Computed values

formula	symmetry	system	theory	remark	result	experiment
TiPBr	#156	nanosheet, 1 monolayer	HSE06	-	calculated Eg 2.17 eV	-
SnGeSb2Te5	#8	-	PBEsol	-	atomic volume 31.1 Å^3/atom	-
ZrTi4N5	Immm	-	PBEsol	-	unit cell dimension a 3.027 angstrom; b-axis length 4.302 angstrom; lattice parameter c 15.14 angstrom; D_calc 5.941 g/cm³; average nearest-neighbor distance ⟨dNN⟩ 2.109 angstrom; smallest interatomic separation 2.096 angstrom	-
GeSb2STe3	R3m	sheet, 2 layers	HSE06	-	calculated minimum direct energy gap 0.298 eV	-
Zr3N4 (zirconium(IV) nitride)	#141	neutral N vacancy (V(N)), 28-atom supercell, N-rich conditions	r2SCAN	-	E_f 3.67 eV	-
CdMgO2	#123	-	PBEsol	-	D_calc 6.043 g/cm³; average nearest-neighbor distance ⟨dNN⟩ 2.262 angstrom; average distance from Mg to its 6 nearest neighbors 2.263 angstrom; average distance from Cd to its 6 nearest neighbors 2.263 angstrom	-
CuAg	#166	(11-20) slab, 9.6 Å thick film	PBEsol	-	work function Φ 4.29 eV	-
NbTaCr2Se8	#6	-	PBE	doubtful: it includes the strain energy of another functional's geometry	E_form -0.68 eV per atom	-
cubic diamond (carbon)	-	-	r2SCAN	-	unit cell dimension a 3.560 angstrom; D_calc 3.536 g/cm³; average nearest-neighbor distance ⟨dNN⟩ 1.542 angstrom; average distance from C to its 4 nearest neighbors 1.542 angstrom	a = 3.56 Å (diamond), density 3.51 g/cm³ (diamond, 298 K, type I)
ZrNi5	F-43m	neutral Ni vacancy (6-fold site), 24-atom cell	PBE	-	net magnetic moment of the simulation cell (spin only) 3.72 Bohr magnetons; largest atomic spin magnetic moment 0.344 Bohr magnetons	-
TiZr3N4	#47	-	PBE	-	electronic density of states near the Fermi level (within about 0.4 eV) 0.370 states/eV per atom	-
AlSb (aluminum antimonide)	-	(11-20)-oriented film, approximately 11 Å thick	HSE06	-	calculated Eg 1.70 eV	-
body-centered cubic potassium	-	(001) slab, 7.8 Å thick film	r²SCAN+rVV10	doubtful: the k-mesh, or the interpolation on it, may be too coarse	electronic density of states near the Fermi level (within about 0.2 eV) 0.918 states/eV per atom	-
Ga3YN4	#6	-	PBE	-	atomic volume 13.3 Å^3/atom	-
β-silicon nitride	-	(0001) slab, 4.4 Å thick film	HSE06	-	VBM depth below vacuum 6.64 eV	-
AlBCO	#156	-	rev-vdW-DF2	-	E_form -1.22 eV per atom	-